crystal & symmetry & case & method & remark & result \\
\hline
Mg₂TiGa & P4/mmm & - & PBEsol & - & resistivity at 300 K 18 μΩ cm \\
CuSi₂P₃ & Imm2 & at 9 GPa & PET-OMAD-S (machine-learned potential) & - & volume 16 Å³ per atom \\
Si₅GeSn₄ & I-4m2 & - & PBEsol0+SOC & - & volume 25 Å³ per atom \\
NaCdPO₄ & I-4 & (100) biaxial strain, ε_∥ = +3%, ε_⊥ = 0 & r2SCAN & - & lowest optical phonon at the zone centre (negative if imaginary) 111.0 cm⁻¹; mean electronic relative permittivity 2.417; long-wavelength refractive index (mean over directions) 1.555 \\
CaGe₄O₉ & C2 & - & BLYP+D3(BJ) & - & volume 13 Å³ per atom \\
CsBaP & P4/nmm & - & HLE16 & doubtful & hole mass (harmonic mean over directions) 1.951 m_e \\
BaPbTe₂ & R-3m & - & WC & doubtful: it includes the strain energy of another functional's geometry & formation energy -1.0 eV per atom \\
Ti₃NiPd₂Ge₃ & Amm2 & uniaxial [100] strain of +4.5% & r2SCAN & - & lowest optical phonon at the zone centre (negative if imaginary) 80.57 cm⁻¹ \\